Computed values

We ran G0W0 from r²SCAN, with the vacuum from r²SCAN on the orthorhombic Nd3SbO7 (101) surface (Cmcm) (remark: 4f levels left out) and found that its electron affinity by G0W0 at the most stable face is 2.13 eV and its ionisation energy by G0W0 at the most stable face is 7.28 eV.
We ran band alignment in G0W0 (on r²SCAN's bands) on the (01-12) surface of ZnSiF6 (R-3) and found that its electron affinity by G0W0 at the most stable face is 2.24 eV.
When the (11-20) surface plane of hexagonal scandium gallium oxide (ScGaO3) (P63cm) is calculated with G0W0 from r²SCAN, with the vacuum from r²SCAN, the electron affinity by G0W0 at the most stable face is 2.47 eV and the ionisation energy by G0W0 at the most stable face is 7.99 eV.
Experiment gives ZrO2 (phase not stated) an electron affinity of 2.5 eV. When the (210) surface of ZrO2 (Pca21) is calculated with G0W0 from r²SCAN, with the vacuum from r²SCAN, the electron affinity by G0W0 at the most stable face is 1.99 eV and the ionisation energy by G0W0 at the most stable face is 7.80 eV.
We ran G0W0 from r²SCAN, with the vacuum from r²SCAN on the beta-erbium disilicate (110) surface (remark: 4f levels left out) and found that its electron affinity by G0W0 at the most stable face is 1.32 eV and its ionisation energy by G0W0 at the most stable face is 9.04 eV.
When the (011) surface plane of orthorhombic barium zinc oxide (BaZn2O3) (Immm) is calculated with G0W0 from r²SCAN, with the vacuum from r²SCAN (remark: about 1.4 eV more on a face of like energy), the electron affinity by G0W0 at the most stable face is 0.80 eV and the ionisation energy by G0W0 at the most stable face is 4.28 eV.
We ran G0W0 from r²SCAN, with the vacuum from r²SCAN on the thortveitite-type indium disilicate (110) surface and found that its electron affinity by G0W0 at the most stable face is 3.73 eV and its ionisation energy by G0W0 at the most stable face is 9.44 eV.
We ran G0W0 from r²SCAN, with the vacuum from r²SCAN on the (111) surface plane of cubic zirconium tin oxide (Zr3SnO8) (P-43m) (remark: from the mean of two faces 0.3 eV apart; about 0.6 eV more on a face of like energy) and found that its electron affinity by G0W0 at the most stable face is 2.36 eV and its ionisation energy by G0W0 at the most stable face is 8.44 eV.